Calculated properties

When Y2VNiO6 (R-3) is calculated with DFT (PBEsol) (remark: doubtful), the formation energy is -2.71 eV per atom.

When MnCa2O4 (I4/mmm) is measured, the ordered moment is 2 μB (tetragonal, for Mn, 4.2 K). We ran r2SCAN+SOC on tetragonal MnCa₂O₄ (#139) (remark: not the ground state) and found that its largest spin moment on one atom is 2.681 μB and its largest orbital moment on one atom, in size is 0.020 μB.

We ran DFT (LDA) on trigonal GeSi₅ (#164) and found that its volume is 19.9 Å³ per atom.

We ran mBEEF on cubic Cu₄FeHf (#216) and found that its density of states within about 0.2 eV of the Fermi level is 1.418 states/eV per atom, its spin polarisation near the Fermi level is -66.64 % and its largest spin moment on one atom is 3.038 μB.

We ran DFT (r2SCAN) on monoclinic HgCu₂GeSeTe₃ (#8) ((001) in-plane biaxial strain of +2.4%, no out-of-plane cell relaxation) and found that its mean distance to the nearest neighbour is 2.565 Å, its shortest distance from Hg to its first shell of neighbours is 2.832 Å and its longest distance from Hg to its first shell of neighbours is 2.899 Å.

When Co3Ga2In2 (R-3m) is calculated with PET-OMat-S (machine-learned potential), the lowest optical phonon at the zone centre (negative if imaginary) is 79.27 cm⁻¹.

We ran DFT (r2SCAN) on rhombohedral Nb₅C₄N (#166) and found that its lattice constant a is 3.159 Å, its lattice constant c is 38.75 Å, its density is 7.832 g/cm³ and its mean distance to the nearest neighbour is 2.221 Å.

When orthorhombic Cd₃STe₂ (#44) is calculated with WC, the hole mass (harmonic mean over directions) is 0.163 m_e.